DFT results

| crystal | symmetry | system | functional | remark | result |
|---|---|---|---|---|---|
| In4P2AsSb | P3m1 | (11-20) surface, 10.7 Å film | HISS | doubtful: it includes the strain energy of another functional's geometry | surface energy 0.48 J/m2 |
| cesium potassium gold antimonide CsK2Au3Sb2 | R-3m | neutral antisite Cs on the K sublattice (Cs_K), 32-atom supercell | HSE | - | computed widest gap near the Fermi level 1.450 eV; computed gap between filled and empty levels 1.450 eV |
| VPt2S4Te2 | C2/m | - | MS0 | doubtful | density of states within about 0.2 eV of the Fermi level 0.212 states/eV per atom; spin polarisation near the Fermi level 57.58 % |
| W3TaS4Se4 | Pmm2 | Sb substitutional on Se (Sb_Se) (next to 3 W), 1/8 substitution | LDA | - | density of states within about 0.4 eV of the Fermi level 0.450 states/eV per atom |